Calculated properties

| Crystal | Symmetry | Case | Method | Average voltage for full Na extraction [V] |
|---|---|---|---|---|
| NaV4O8 | P41 | element: Na | r²SCAN+U | 2.83 |